{"formula": "Si36N22C28H54 model of a-SiCN:H at 39 at% H", "case": "one Ne atom, saddle point at a single cell's diffusion bottleneck, whose center is 1.96 Å from the closest atom of the guest-free glass, closest contact d(Ne–H) = 2.19 Å", "xc": "r2SCAN+rVV10", "remark": "the glass is a bond-switching model", "Ne Bader charge [e]": -0.03, "maximum displacement magnitude among the glass matrix atoms [Å]": 0.46, "strain energy E_strain of the host glass [eV]": 0.05}
{"formula": "Si3N4 (amorphous)", "case": "one Ne atom, static geometry at the minimum-energy site of one simulation cell, centre 2.69 Å from the closest atom of the guest-free glass, closest contact Ne···N = 2.72 Å", "xc": "r2SCAN+rVV10", "remark": "a learned potential made the glass", "Ne Bader charge [e]": -0.05, "maximum displacement magnitude among the glass matrix atoms [Å]": 0.06, "strain energy E_strain of the host glass [eV]": 0.01}
{"formula": "amorphous SiO2 with one OH group to six Si (modelled as Si36O75H6)", "case": "one Ne atom, at one cell's lowest site, centred 3.03 Å from the nearest atom of the undisturbed glass, closest contact Ne to O 3.04 Å, at rest", "xc": "r2SCAN+rVV10", "remark": "the glass is a bond-switching model", "Ne Bader charge [e]": -0.01, "maximum displacement magnitude among the glass matrix atoms [Å]": 0.02, "strain energy E_strain of the host glass [eV]": 0.00}
{"formula": "organosilicate glass (SiCOH) with CH2 as a quarter of its bridges (modelled as Si32C16O48H32)", "case": "one Ne atom, at one cell's bottleneck, centred 1.85 Å from the nearest atom of the undisturbed glass, closest contact Ne to H 2.07 Å, at the transition state", "xc": "r2SCAN+rVV10", "remark": "the glass is a bond-switching model", "Ne Bader charge [e]": -0.02, "maximum displacement magnitude among the glass matrix atoms [Å]": 0.33, "strain energy E_strain of the host glass [eV]": 0.04}
{"formula": "HfSiO4 (amorphous)", "case": "one Ne atom, transition-state structure in a ring of 3 Hf, 4 Si and 7 O atoms at the bottleneck of a single cell, with a closest contact of 2.32 Å (Ne–O), centered 1.46 Å from the nearest atom in the unperturbed amorphous network", "xc": "r2SCAN+rVV10", "remark": "a learned potential made the glass; the top is approximate, as no saddle converged", "Ne Bader charge [e]": -0.04, "maximum displacement magnitude among the glass matrix atoms [Å]": 0.86, "strain energy E_strain of the host glass [eV]": 0.73}
{"formula": "TiO2 (amorphous)", "case": "one Ne atom, transition-state structure in the ring of 7 Ti and 7 O forming one cell's limiting constriction, whose centre lies 1.62 Å from the nearest atom of the undistorted network, shortest contact 2.18 Å from guest Ne to host O", "xc": "r2SCAN+rVV10", "remark": "a learned potential made the glass; bonds of the glass change; the barrier is only a lower bound for its path", "Ne Bader charge [e]": -0.06, "maximum displacement magnitude among the glass matrix atoms [Å]": 0.82, "strain energy E_strain of the host glass [eV]": 0.77}
{"formula": "AlN (amorphous)", "case": "one Ne atom, saddle-point configuration in one cell's bottleneck window, ringed by 4 Al and 4 N, centered 1.68 Å from the nearest glass atom before guest insertion, minimum Ne–Al separation 2.04 Å", "xc": "r2SCAN+rVV10", "remark": "a learned potential made the glass; bonds of the glass change", "Ne Bader charge [e]": -0.12, "maximum displacement magnitude among the glass matrix atoms [Å]": 1.07, "strain energy E_strain of the host glass [eV]": 1.14, "strain energy not recovered on removing the gas [eV]": 0.42}
{"formula": "Si4O5N2 (amorphous)", "case": "one Ne atom, static geometry at the minimum-energy site of one simulation cell, centre 2.79 Å from the closest atom of the guest-free glass, closest contact Ne···O = 2.82 Å", "xc": "r2SCAN+rVV10", "remark": "a learned potential made the glass", "Ne Bader charge [e]": -0.02, "maximum displacement magnitude among the glass matrix atoms [Å]": 0.03, "strain energy E_strain of the host glass [eV]": 0.00}
{"formula": "BPSG (Si28B6P4O75 model, Si:B:P = 14:3:2)", "case": "one Ne atom, static geometry at the minimum-energy site of one simulation cell, centre 3.09 Å from the closest atom of the guest-free glass, closest contact Ne···O = 3.09 Å", "xc": "r2SCAN+rVV10", "remark": "the glass is a bond-switching model", "Ne Bader charge [e]": -0.01, "maximum displacement magnitude among the glass matrix atoms [Å]": 0.02, "strain energy E_strain of the host glass [eV]": 0.00}
{"formula": "Si28B24N54C8H10 model of amorphous SiBCN with 8 at.% hydrogen", "case": "one Ne atom, static geometry at the minimum-energy site of one simulation cell, centre 3 Å from the closest atom of the guest-free glass, closest contact Ne···H = 3.00 Å", "xc": "r2SCAN+rVV10", "remark": "the glass is a bond-switching model", "Ne Bader charge [e]": -0.02, "maximum displacement magnitude among the glass matrix atoms [Å]": 0.01, "strain energy E_strain of the host glass [eV]": 0.00}
{"formula": "amorphous SiN:H containing 20 at.% hydrogen (modeled as Si44N62H26)", "case": "one Ne atom, transition state at the bottleneck of one cell, ring of 9 Si and 9 N atoms, centered 1.43 Å from the nearest atom of the unperturbed glass, shortest contact Ne–H 1.96 Å", "xc": "r2SCAN+rVV10", "remark": "the glass is a bond-switching model", "Ne Bader charge [e]": -0.05, "maximum displacement magnitude among the glass matrix atoms [Å]": 0.72, "strain energy E_strain of the host glass [eV]": 0.25}
{"formula": "a-Si:H supercell of composition H12Si108 (hydrogen atomic fraction 10%)", "case": "one Ne atom, static geometry at the minimum-energy site of one simulation cell, centre 2.47 Å from the closest atom of the guest-free glass, closest contact Ne···H = 2.41 Å", "xc": "r2SCAN+rVV10", "remark": "a learned potential made the glass; bonds of the glass change", "Ne Bader charge [e]": -0.04, "maximum displacement magnitude among the glass matrix atoms [Å]": 1.48, "strain energy E_strain of the host glass [eV]": 0.23, "strain energy not recovered on removing the gas [eV]": 0.23}